r2SCAN+rVV10 gives Ga4As4H4IBr3 (Pm) a shear modulus of 16 GPa and a Young's modulus of 40 GPa.